Computed values

Compound; Space group; Case; Theory; net spin moment [μB per atom]; experiment
rock salt EuS; Fm3̄m, cubic; +1.6% uniaxial strain parallel to [111]; TPSS; 3.47; unstrained EuS (rock-salt, Fm-3m): saturation moment per atom 3.44 μB